Simulation summary

When V on Ta's site in Ta2O3(TeO3)2 (P21/c) (site 4e at 0.37 0.0 0.6, in the growth that favours it most) is calculated with r2SCAN with HSE06 band edges, the E_form at the VBM (q = +1) is -0.31 eV and the E_form at the VBM (q = 0) is 0.67 eV.

When the 189Os Mössbauer spectrum of Cs4OsO4 (I4/m) is calculated with DFT-r2SCAN, the quadrupole coupling eQV_zz at the Os site is 20.80 mm/s, the Vzz at the Os nucleus is 29.2 ×10²¹ V/m² and the asymmetry parameter η of the Os EFG tensor is 0.00.

When K2PbP4O12 (I-4, tetragonal) is calculated with DFT-r2SCAN, the root-mean-square displacement of potassium along the c axis at 298 K is 0.137 Å, the square root of the mean-square displacement (MSD) of K along an axis normal to c at 298 K is 0.165 Å, the root-mean-square displacement of lead along the c axis at 298 K is 0.113 Å, the square root of the mean-square displacement (MSD) of Pb along an axis normal to c at 298 K is 0.101 Å, the root-mean-square displacement of phosphorus along the c axis at 298 K is 0.098 Å and the square root of the mean-square displacement (MSD) of P along an axis normal to c at 298 K is 0.096 Å.

We ran r2SCAN+rVV10 on ordered ZnSnSb1.5As0.5 (C2, monoclinic) and found that its root mean square displacement (RMSD) of Zn along the crystallographic a axis at 298 K is 0.122 Å, its rms displacement u_rms of Zn along [010] at T = 298 K is 0.123 Å, its root-mean-square displacement of zinc along the c axis at 298 K is 0.123 Å, its root mean square displacement (RMSD) of Sn along the crystallographic a axis at 298 K is 0.105 Å, its rms displacement u_rms of Sn along [010] at T = 298 K is 0.108 Å and its root-mean-square displacement of tin along the c axis at 298 K is 0.108 Å.